Computed values

r2SCAN on HSE06 geometries predicts that Se on O's site in wurtzite ZnO (P63mc) (charge +1, spin 1/2, about C1 symmetry, nucleus: Zn with 3 O at 1.92 to 1.93 Å and 1 Se at 2.49 Å, 2.49 Å from the atom with the most spin) has a ⁶⁷Zn quadrupolar coupling constant CQ of 39.6 MHz and a spin density integrated over the atom's Voronoi cell of 0.039 electrons.

DD-PBE0 on HSE06 geometries predicts that the (Al(Ga) + V(Zn)) complex in IGZO (P2/m, monoclinic) (Ga and Zn ordered in rows, charge -1, spin 1/2, about C1 symmetry, nucleus: Zn with 4 O at 1.97 to 1.99 Å, 1.99 Å from the atom with the most spin) (remark: this charge is never the stable one) has a ⁶⁷Zn quadrupolar coupling constant CQ of 10.7 MHz and a spin density integrated over the atom's Voronoi cell of 0.002 electrons.